{"formula": "CO3Ti", "sg": "R-3c, no. 167", "xc": "r2SCAN+U+rVV10", "mean atomic volume [Å³ per atom]": 10.3}
{"formula": "B4CSc3", "sg": "C2, no. 5", "xc": "DFT-r2SCAN", "mean atomic volume [Å³ per atom]": 10.6}
{"formula": "LaO6Sr2Ta", "sg": "P21/c, no. 14", "xc": "DFT-r2SCAN", "mean atomic volume [Å³ per atom]": 15.1}
{"formula": "La2VTe5", "sg": "P4/mmm", "xc": "r2SCAN+rVV10", "mean atomic volume [Å³ per atom]": 30.3}
{"formula": "BNi4Si", "sg": "P4/nbm, no. 125", "xc": "DFT-r2SCAN", "mean atomic volume [Å³ per atom]": 9.8}
{"formula": "MnNV", "sg": "P4/nmm, no. 129", "xc": "DFT-r2SCAN", "mean atomic volume [Å³ per atom]": 10.3}
{"formula": "MoNiO3", "sg": "Pm, no. 6", "xc": "r2SCAN+U", "mean atomic volume [Å³ per atom]": 10.8}
{"formula": "Ge2WSe7", "sg": "I4/mcm", "xc": "r2SCAN+rVV10", "mean atomic volume [Å³ per atom]": 28.1}
{"formula": "As2Cr2Sc", "sg": "Pnma, no. 62", "xc": "r2SCAN+rVV10", "mean atomic volume [Å³ per atom]": 17.9}
{"formula": "Mo3O14Zn8", "sg": "P3, no. 143", "case": "without spin polarization", "xc": "DFT-r2SCAN", "mean atomic volume [Å³ per atom]": 11.8}
{"formula": "B7H36P7Si6", "sg": "R3, no. 146", "xc": "DFT-r2SCAN", "mean atomic volume [Å³ per atom]": 44.2}
{"formula": "BaMgVF6", "sg": "P-31m", "xc": "r2SCAN+U", "mean atomic volume [Å³ per atom]": 15.5}
{"formula": "CGa7", "sg": "P1, no. 1", "xc": "DFT-r2SCAN", "mean atomic volume [Å³ per atom]": 18.5}
{"formula": "L21 AlMnPd2", "xc": "DFT-r2SCAN", "mean atomic volume [Å³ per atom]": 14.5}
{"formula": "Ba3MoOSe4", "sg": "P-1, no. 2", "xc": "DFT-r2SCAN", "mean atomic volume [Å³ per atom]": 29.8}
{"formula": "B2Fe6Ga", "sg": "Immm, no. 71", "xc": "DFT-r2SCAN", "mean atomic volume [Å³ per atom]": 10.4}
{"formula": "HTlV", "sg": "P21/m, no. 11", "case": "without spin polarization", "xc": "DFT-r2SCAN", "mean atomic volume [Å³ per atom]": 13.8}
{"formula": "BeGa2N4Si", "sg": "Pc, no. 7", "xc": "DFT-r2SCAN", "mean atomic volume [Å³ per atom]": 9.8}
{"formula": "FeSc3O6", "sg": "Ia-3", "xc": "r2SCAN+U", "mean atomic volume [Å³ per atom]": 11.6}
{"formula": "Ca2ZrO3", "sg": "P63/mmc", "xc": "DFT-r2SCAN", "mean atomic volume [Å³ per atom]": 12.9}
{"formula": "Ga3Ge2", "sg": "P21/m", "xc": "DFT-r2SCAN", "mean atomic volume [Å³ per atom]": 21.2}
{"formula": "RbN", "sg": "P4/nmm", "xc": "DFT-r2SCAN", "mean atomic volume [Å³ per atom]": 37.2}
{"formula": "YRh2Pt5Al4", "sg": "I4/mmm", "xc": "DFT-r2SCAN", "mean atomic volume [Å³ per atom]": 14.9}
{"formula": "GaNbO6W", "sg": "P4/nmm, no. 129", "xc": "DFT-r2SCAN", "mean atomic volume [Å³ per atom]": 13.7}
{"formula": "In2O5W2", "sg": "P21/c, no. 14", "xc": "r2SCAN+rVV10", "mean atomic volume [Å³ per atom]": 14.6}
{"formula": "Fe3O6Sc", "sg": "R32, no. 155", "xc": "DFT-HSE06", "mean atomic volume [Å³ per atom]": 10.4}
{"formula": "P4Si2V", "sg": "R3m, no. 160", "xc": "DFT-r2SCAN", "mean atomic volume [Å³ per atom]": 19.1}
{"formula": "F7Sr2Y", "sg": "P21/c, no. 14", "xc": "DFT-r2SCAN", "mean atomic volume [Å³ per atom]": 14.4}
{"formula": "LaO5RuSi", "sg": "P-1, no. 2", "xc": "DFT-HSE06", "mean atomic volume [Å³ per atom]": 12.2}
{"formula": "AlNbIrTe5", "sg": "P63mc", "xc": "r2SCAN+rVV10", "mean atomic volume [Å³ per atom]": 27.6}
{"formula": "wurtzite MgSe", "sg": "P63mc", "xc": "r2SCAN+rVV10", "mean atomic volume [Å³ per atom]": 26.1}
{"formula": "NiO4Se2Ta2", "sg": "Pm, no. 6", "xc": "r2SCAN+rVV10", "mean atomic volume [Å³ per atom]": 14.6}